Computed values

aqueous conversion of [MoO3(HPO4)]²⁻ (tetrahedral, singlet, ligand bound by 1 phosphoryl O, protonated at phosphoryl O) to [MoO2(PO4)(OH)(H2O)]²⁻ (octahedral, singlet, ligand bound by 2 phosphoryl O), balanced by liquid water; ligand, in any protonation state: phosphate | PBE0-D3(BJ)/SMD//B3LYP-D4 with no outer waters (remark: not checked against measurements) | standard Gibbs free energy change at 25 °C 21.0 kJ mol⁻¹